Calculated properties

At the DFT (r2SCAN) level, N_i–B_Ga in gallium(III) nitride (most stable configuration of each charge state) (remark: not checked against measurements) shows a lowest principal elastic dipole moment at charge -1 and E_F = E_v (positive sign: defect expands the lattice) of -8.1 eV, a middle of the three eigenvalues of the elastic dipole P, charge state q = -1, Fermi level pinned at the VBM, P > 0 for expansion of -7.8 eV and a largest principal value of the elastic dipole tensor in charge state -1 with the Fermi level at the VBM (positive for lattice expansion) of 12.5 eV.
According to DFT (PBEsol), Ge on Ga's site next to a vacancy of Ga in zinc-blende GaP in F-43m (in the lowest form on its migration path) (remark: not checked against measurements) has a lowest principal elastic dipole moment at charge -2 and E_F = E_v (positive sign: defect expands the lattice) of -9.5 eV, a middle of the three eigenvalues of the elastic dipole P, charge state q = -2, Fermi level pinned at the VBM, P > 0 for expansion of -9.1 eV and a largest principal value of the elastic dipole tensor in charge state -2 with the Fermi level at the VBM (positive for lattice expansion) of -8.8 eV.
At the hybrid DFT (HSE06) level, the Ni_Ge defect in rutile germanium oxide in P42/mnm, #136 (most stable configuration of each charge state) (remark: the supercell may bias an open shell's anisotropy; not checked against measurements) shows a lowest principal elastic dipole moment at charge -2 and E_F = E_v (positive sign: defect expands the lattice) of 6.0 eV, a middle of the three eigenvalues of the elastic dipole P, charge state q = -2, Fermi level pinned at the VBM, P > 0 for expansion of 11.7 eV and a largest principal value of the elastic dipole tensor in charge state -2 with the Fermi level at the VBM (positive for lattice expansion) of 13.6 eV.
According to hybrid DFT (HSE06), the As_O defect in low quartz (silicon dioxide) (most stable configuration of each charge state) (remark: the spin is unsure; not checked against measurements) has a lowest principal elastic dipole moment at charge +1 and E_F = E_v (positive sign: defect expands the lattice) of -4.2 eV, a middle of the three eigenvalues of the elastic dipole P, charge state q = +1, Fermi level pinned at the VBM, P > 0 for expansion of 4.0 eV and a largest principal value of the elastic dipole tensor in charge state +1 with the Fermi level at the VBM (positive for lattice expansion) of 9.9 eV.